{"formula": "D03 Fe3Ge", "case": "Bi substitutional on Ge, 1 in 8", "xc": "DFT (PBEsol)", "remark": "doubtful: the average over energy may be far from the value at the Fermi level itself, and can even change the other way", "mean density of states in a window of roughly ±0.4 eV centred on E_F [states/eV per atom]": 0.864, "spin polarization ratio near the Fermi energy [%]": -1.83}
{"formula": "orthorhombic Bi2 Mg1 Sr2", "sg": "No. 36", "case": "(110) slab, 18.8 Å film", "xc": "r2SCAN meta-GGA", "γ_surf [J m⁻²]": 0.76}
{"formula": "cubic As4 Ga1 In3", "sg": "No. 221", "xc": "r2SCAN meta-GGA", "ΔH_f [eV per atom]": -0.10}
{"formula": "Hf2Zr3S7Se3", "case": "Ti substituting for Hf (next to 2 S and 4 Se) in a sheet, 1 in 4", "xc": "HSE12s", "EA [eV]": 5.12}
{"formula": "tetragonal Ga1 Ir3 Si4 Y2", "sg": "No. 115", "case": "Al substitutional on Ga, 1 in 4", "xc": "DFT-LDA", "mean density of states in a window of roughly ±0.4 eV centred on E_F [states/eV per atom]": 0.477}
{"formula": "monoclinic Ge1 Pd1 Zr1", "sg": "No. 11", "case": "neutral antisite Pd on the Zr sublattice (next to 5 Ge, 6 Pd and 4 Zr), 36-atom cell, from the pure elements", "xc": "DFT (PBEsol)", "ΔE_f [eV]": 2.14}
{"formula": "orthorhombic Al1 La4 Sn3", "sg": "No. 25", "case": "neutral La vacancy defect (next to 7 Sn), 32-atom cell", "xc": "r2SCAN meta-GGA", "mean density of states in a window of roughly ±0.4 eV centred on E_F [states/eV per atom]": 0.774}
{"formula": "KOsOCl4", "sg": "C2/m", "xc": "r2SCAN+D3(BJ)", "remark": "doubtful", "magnetization M [μB per atom]": 0.14}
{"formula": "monoclinic F5 In1 Zn1", "sg": "No. 15", "case": "neutral F vacancy defect (site 2 of 3), 28-atom cell, from the pure elements", "xc": "HSE06 hybrid DFT", "remark": "doubtful: it includes the strain energy of another functional's geometry", "ΔE_f [eV]": 5.32}
{"formula": "Hg2OS", "sg": "I-42d", "xc": "r2SCAN meta-GGA", "lattice parameter a [angstrom]": 5.559, "c [angstrom]": 11.19, "ρ_calc [g/cm³]": 8.630, "mean NN distance [angstrom]": 2.351, "average bond length from Hg to its 4 closest atoms [angstrom]": 2.420}
{"formula": "monoclinic Cu2 In2 S3 Te1", "sg": "No. 5", "xc": "DFT-LDA", "remark": "doubtful: it includes the strain energy of another functional's geometry", "ΔH_f [eV per atom]": -0.47}
{"formula": "La3Cu2Sn2", "sg": "Immm", "case": "(100) surface, 4.4 Å film", "xc": "DFT (PBEsol)", "mean density of states in a window of roughly ±0.2 eV centred on E_F [states/eV per atom]": 0.925, "spin polarization ratio near the Fermi energy [%]": 21.38, "maximum spin magnetic moment on a single atom [μB]": 0.037}
{"formula": "cubic Ir1 Mo3", "sg": "No. 223", "case": "La substitutional on Mo, 1 in 24", "xc": "HSE06 hybrid DFT", "mean density of states in a window of roughly ±0.4 eV centred on E_F [states/eV per atom]": 0.882}
{"formula": "tetragonal titanium disulfide", "sg": "No. 141", "case": "Sc substitutional on Ti, 1 in 8", "xc": "LDA+SOC", "energy of substitution [eV]": -0.19}
{"formula": "CdO", "sg": "Fm-3m", "xc": "TM", "theoretical band gap [eV]": 0.00, "expt.": "optical gap 2.3 eV (direct)"}
{"formula": "α-zinc phosphide", "xc": "GW (G0W0 from HSE06)", "theoretical widest gap in the density of states around E_F [eV]": 1.303, "theoretical gap between the highest occupied and lowest unoccupied levels [eV]": 1.303, "expt.": "band gap 1.5 eV (tetragonal, direct)"}
{"formula": "monoclinic S1 Se7 Zn8", "sg": "No. 8", "case": "neutral antisite S on the Se sublattice (site 5 of 5), 32-atom cell, from the pure elements", "xc": "PET-OMat-S (machine-learned potential)", "ΔE_f [eV]": -0.17}
{"formula": "SrNiGa3", "sg": "I4mm", "xc": "r2SCAN meta-GGA", "V/N [A^3/atom]": 19.1}
{"formula": "trigonal Ga1 Mn8 Ti3", "sg": "No. 156", "case": "Zr substitutional on Ti (next to 12 Mn and 4 Ti), 1 in 9", "xc": "r2SCAN+rVV10+SOC", "energy of substitution [eV]": 0.53}
{"formula": "monoclinic Mg2 Se1 Te1", "sg": "No. 8", "xc": "r2SCAN+D3(BJ)", "theoretical widest gap in the density of states around E_F [eV]": 2.752, "theoretical gap between the highest occupied and lowest unoccupied levels [eV]": 2.752}
{"formula": "Co3CuAl4", "sg": "P2/m", "case": "(110) surface, 11.5 Å film", "xc": "r2SCAN meta-GGA", "theoretical band gap [eV]": 0.00}
{"formula": "HfPtSe3Te", "sg": "Cm", "xc": "r2SCAN meta-GGA", "mean density of states in a window of roughly ±0.4 eV centred on E_F [states/eV per atom]": 0.173}
{"formula": "orthorhombic C4 Cs3 O4 Rb1", "sg": "No. 38", "xc": "DFT (PBEsol)", "V/N [A^3/atom]": 20.3}
{"formula": "tetragonal Ge4 Hf1 Ni2 Zr1", "sg": "No. 99", "xc": "DFT (PBEsol)", "mean density of states in a window of roughly ±0.4 eV centred on E_F [states/eV per atom]": 0.618}